DFT results

TiWO$_{5}$ (space group P4/n) was studied in r²SCAN, where its crystal density equals 5.50 g cm⁻³, its decomposition energy ΔE$_{d}$ (compound minus competing phases) equals 82 meV atom⁻¹ and its cohesive energy per atom equals 6.50 eV per atom.
Within r2SCAN+U, Cu$_{3}$Ni$_{16}$O$_{19}$ (space group R3) is found to have a formation enthalpy of -1.1 eV per atom.
Within r²SCAN, FeNi$_{3}$ (space group C2/m) is found to have a formation enthalpy of -0.1 eV per atom.
Ac2S3 (space group I-42d) was studied in HSE06, where its average volume per atom equals 28 A^3/atom.
Within r2SCAN+rVV10, NbSe$_{3}$Br (space group P$\bar{1}$) is found to have an average volume per atom of 27 A^3/atom.
LiB$_{28}$N$_{28}$ (space group P2/m) was studied in r2SCAN+rVV10, where its formation enthalpy equals -1.4 eV per atom.
The (100) surface of TiRu4Al5 (space group Cmmm) (slab: large) was studied in RPBE, where its DFT-RPBE adsorption energy E$_{ads}$ of H equals -0.06 eV, its *CO adsorption energy ΔE from RPBE equals -0.57 eV and its RPBE ΔΔE_ads (H − CO) equals 0.50 eV.
Within r²SCAN, LiMg$_{2}$Zn$_{3}$ (space group P6$_{3}$/mmc) (face: (0 0 1)) is found to have an A({0001})/A$_{total}$ from the Wulff construction of 4 %.